Simulation summary

Compound	Space group	System	Theory	Remark	Result
Ag2HfO4Sn	Cm, monoclinic	-	vdW-DF-cx	-	enthalpy of formation -1.68 eV/atom
Cd2SeTe	P4/mmm, tetragonal	-	rev-vdW-DF2	-	B_0 57 GPa
Mo4SSe7	-	two-dimensional crystal, strained -1% along both in-plane axes	PW91	doubtful	ionisation energy 5.28 eV
CN2Ti3	P-3m1, trigonal	ε_biax = +1.6% in the (0001) plane, all other strains zero	DFT-PBE	-	mean nearest-neighbor separation 2.149 Å; shortest Ti–neighbor distance in the first coordination shell 2.144 Å; d_max from Ti to its first coordination shell 2.188 Å